Calculated properties

ilmenite cadmium metastannate was studied in r2SCAN+rVV10, where its compression modulus equals 157 GPa. In the lab, CdSnO3 (phase not stated) shows a bulk modulus of 185 GPa.